At the DFT (PBE) level, the (11-20) surface plane of trigonal indium gallium aluminum nitride (InGaAl2N4) [P3m1] (6.5-Å-thick slab) shows a γ_surf of 1.5 J/m^2. At the DFT (PBE) level, Zn incorporated on the Al sublattice in 211 MAX phase V2AlC (doped with 12.5% zinc) shows an average DOS within approximately ±0.4 eV of the Fermi level of 0.574 states/eV per atom. According to DFT (PBE), a neutral Ag-on-Cr antisite in AgCrSe2 [R3m] (under +1% of biaxial strain in the (0001) plane, 28-atom cell, from the pure elements) has a ΔEf of 1.8 eV. According to DFT (PBEsol), rutile HfO2 [P42/mnm] has a calculated band-gap energy of 3.7 eV. Experimentally, HfO2 (amorphous) has a band gap of 5.7 eV (electron energy loss spectroscopy). At the DFT (PBE) level, a (10-10)-oriented hcp Ni surface (8.6-Å-thick slab) shows a mean nearest-neighbour distance of 2.436 angstrom, a slab thickness between the outermost nuclei of 6.934 angstrom and a smallest interatomic separation of 2.412 angstrom. At the PW91 level, K2NiF4-type Cs2CdCl4 shows a calculated direct band gap of 3.440 eV. According to DFT (PBEsol), a (100)-oriented MoSi2-type Hf2Cu surface (6.3-Å-thick slab) has a vacuum work function of 3.5 eV. According to DFT (PBE), monoclinic HfSnGe2Si4O16 [C2] has a formation energy from the elements of -2.3 eV/atom. At the DFT (PBEsol) level, a (110)-oriented CrB-type ZrSi surface (3.5-Å-thick slab) shows a mean nearest-neighbour distance of 2.544 angstrom, a slab thickness between the outermost nuclei of 2.009 angstrom and a smallest interatomic separation of 2.450 angstrom. According to DFT (PBEsol), Y substituting for Ba in Ba2CaWS6 [I4/m] (1 in 6) has a unit-cell edge length a of 6.760 angstrom, a cell parameter along the c axis of 10.35 angstrom, a mean dopant-site bond length (CN = 8) of 3.056 angstrom and a change in average atomic volume of -2.983 %. According to DFT (PBE), a (11-20)-oriented rhombohedral Bi surface [R-3m] (13.7-Å-thick slab) has a vacuum work function of 4.0 eV. In experiments on Bi (R-3m), the work function is 4.23 eV (photoelectric). At the r2SCAN meta-GGA level, a (10-10)-oriented cinnabar-type HgSe surface (9.8-Å-thick slab) shows a mean nearest-neighbour distance of 2.513 angstrom, a slab thickness between the outermost nuclei of 8.898 angstrom and a smallest interatomic separation of 2.500 angstrom.